compound	space group	case	functional	result
monoclinic GeIrS	P2₁/c, monoclinic	(102)-oriented surface	r2SCAN	surface energy 1.30 J/m²
monoclinic In₃Te₄	C2/m, monoclinic	-	r2SCAN	formation energy -0.40 eV per atom
tetragonal HfHg₆	P4/mmm, tetragonal	(101)-oriented surface	r2SCAN	work function 3.95 eV
monoclinic Y₅Pd₂	C2/c, monoclinic	-	r2SCAN	density 5.65 g/cm³; energy above competing phases 11 meV/atom; cohesive energy 4.66 eV/atom; states at Fermi level 1.17 per eV per atom